Task: estimate the r2SCAN result for the zirconium rhodium germanide Zr4Rh3Ge (space group Pm).
Answer: avg. Bader vol. (Zr) 14.4 Å3, avg. Bader vol. (Rh) 22.9 Å3 and avg. Bader vol. (Ge) 22.1 Å3

Q: What does r2SCAN+U give for Ag3PuI2Cl6 (space group C2/m)?
A: The avg. Bader vol. (Ag) is 20.0 Å3, the avg. Bader vol. (Pu) is 18.2 Å3, the avg. Bader vol. (I) is 42.3 Å3 and the avg. Bader vol. (Cl) is 30.4 Å3.

Q: What does r2SCAN give for RhPS (space group P213)?
A: The avg. Bader vol. (Rh) is 14.6 Å3, the avg. Bader vol. (P) is 14.2 Å3 and the avg. Bader vol. (S) is 16.6 Å3.

Task: estimate the r2SCAN result for the lanthanum platinum germanide La3PtGe2 (space group Pnma).
Answer: avg. Bader vol. (La) 25.4 Å3, avg. Bader vol. (Pt) 26.6 Å3 and avg. Bader vol. (Ge) 31.1 Å3